methylated amorphous SiO$_{2}$ as a model for SiOCH, with 2.8 Si–CH$_{3}$ nm⁻² and 1.4 OH nm⁻², reaction C4H12NSi* + NH3 → C4H14N2Si + H* at a full inhibitor layer of bis(dimethylamino)dimethylsilane (bound by SiMe2(NMe2)2 + H* → SiC4H12N* + C2H7N; 0.7 per nm²), surface cell area 1.45 nm², p = 10 Pa by transition-state theory on HSE06-D3(BJ)//r2SCAN+rVV10 (remark: r2SCAN+rVV10 missed its lab check on layers' densities and losses; one patch of a glass that a learned potential made; the slab may have a lower form) -> Arrhenius activation energy of the reaction from the adsorbed state at 250 °C 1.54 eV, log10(k/s⁻¹) from the adsorbed state at 250 °C -5.3, log10(k$_{rev}$/s⁻¹) at 250 °C 2.2, Arrhenius activation energy of the gaseous product's desorption step, 250 °C 0.92 eV, lg(k$_{des}$/s⁻¹) for gaseous product desorption, T = 250 °C 9.7, log10 of the reaction probability per surface collision at 250 °C -17.0
amorphous In-Ga-Zn oxide (In:Ga:Zn = 5:1:3), O atom (neighbours Ga at 1.84 Å (which has 4 O), In at 2.19 Å (6 O), In at 2.28 Å (6 O), Zn at 2.35 Å (5 O); 2.68 Å from the defect) at an O vacancy (charge +2; the missing O was bonded to 2 In and 1 Zn; nearest metals Zn at 2.2 Å, In at 2.3 Å, In at 2.7 Å, Zn at 3.2 Å and In at 3.3 Å) by DFT-r2SCAN (remark: such values missed their lab check; a learned potential made the glass) -> ¹⁷O quadrupole coupling constant (C_Q) 3.31 MHz, asymmetry η$_{Q}$ of the quadrupole coupling tensor 0.65
CH$_{2}$C(CH)CH$_{2}$(a) → CH$_{2}$C(C)CH$_{2}$(a) + H(a) on the Ru(0001) facet by optB88-vdW//rev-vdW-DF2 (remark: not checked against measurements) -> surface reaction energy ΔE, each adsorbate in its own cell -0.29 eV
SiO$_{2}$ on (001)-oriented Si$_{0.75}$Ge$_{0.25}$ strained to match the silicon lattice, interstitial H (charge -1; 3.4 Å into the Si0.75Ge0.25 from the interface; nearest its centre are H at 0.0 Å, Si at 1.6 Å and Si at 2.4 Å) in a stack by PBEsol on HSE06 geometries (remark: atoms' shifts narrowly missed their lab check; one small model of the interface; the alloy is an ordered stand-in) -> defect-induced Si 2p BE shift in the initial-state approximation (one atom, 4.4 Å from the defect center) -0.29 eV, defect-induced Ge 2p BE shift in the initial-state approximation (one atom, 4.4 Å from the defect center) -0.25 eV